Crystal  System  Theory  Remark  Result
aqueous cleavage of the Ge-S bond of Ge(OH)3-SGeH3 (a cluster model of sulfur-passivated germanium) by HF  associative pathway, 3 additional explicit waters, etchant concentration 1 mol/L  ωB97M-V/C-PCM//B3LYP-D4  this method missed its lab check; the change with temperature is unreliable; a lower path may exist  log10 of the Eyring rate per bond in s⁻¹ (80 °C, 1 mol/L of etchant) 0.6
oxygen-deficient ferroelectric o-phase ZrO2 (Pca2_1), uncompensated, O-site vacancy fraction 1.56%  +2% biaxially strained single-domain (001) film, Zr32O63 cell, axes 1 and 3 along the long axis and the fluorite-referenced polarization, respectively  LDA  not checked against measurements  elastic constant C44 83 GPa; elastic constant C55 83 GPa; elastic constant C66 112 GPa
electron-induced heterolytic cleavage SiHClBr → SiClBr⁺ + H⁻ in the gas phase  -  r2SCAN-D4//ωB97X-D3(BJ)  not checked against measurements  thermochemical threshold energy at 0 K 10.69 eV
amorphous multicomponent oxide with In, Ga and Zn cations in a mole ratio of 2:1:2  13 O atoms (those within 4 Å of the defect) at an O vacancy holding one H (charge -1; as H on metal; the missing O was bonded to 3 In; nearest metals In at 2.1 Å, In at 2.1 Å, In at 2.2 Å, Ga at 3.3 Å and In at 3.3 Å)  r2SCAN  not checked against measurements; a learned potential made the glass; metals trap two of the electrons, and in HSE06 such forms are almost never as stable as charge +1; without the cell's charged background, about 0.2 eV higher per unit of positive charge  mean initial-state O 1s binding-energy shift (relative to the same atoms without the defect) -0.15 eV